Simulation summary

Q: What does r2SCAN+U give for monoclinic LaMoO4 (P21/c) (face: (0 1 0))?
A: The free energy of adsorption ΔG_ads of OH is -0.65 eV.

Task: estimate the r2SCAN+U result for orthorhombic GaCrMo2O8 (Cmm2).
Answer: free energy of adsorption ΔG_ads of OH 0.11 eV, overpotential for water oxidation to O₂ 1.48 V, reaction Gibbs energy ΔG of the OH-to-O step 0.71 eV and unsigned offset of the step free energy ΔG(OH → O) from 1.6 eV 0.89 eV